Calculated properties

Q: What does r2SCAN+D3(BJ)-ATM give for GeSiO4 in Cmmm?
A: The volume is 8.5 Å^3/atom.

Task: estimate the hybrid DFT (HSE06) result for monoclinic Li2CdCoN2 in Cm (remark: doubtful: a missing or small moment may come from starting with too little spin, or none).
Answer: volume 11.2 Å^3/atom

Task: estimate the rVV10 result for trigonal Li2ReBr6 in P-31m (remark: not the ground state).
Answer: volume 25.8 Å^3/atom

Task: estimate the DFT (PBEsol) result for tetragonal Zr4PdAg in P4/mmm.
Answer: volume 20.0 Å^3/atom